Calculated properties

rev-vdW-DF2 run on CH3OH adsorbed on Ir(211) precovered with 1.8 CH2CHCH2 per nm², 1.09 nm² cell finished: shortest interfacial O–Ir bond, adsorbate O to surface Ir = 2.27 Å, r(C–H) within the adsorbate = 1.10 Å, r(C–O) within the adsorbate = 1.45 Å, r(O–H) within the adsorbate = 0.99 Å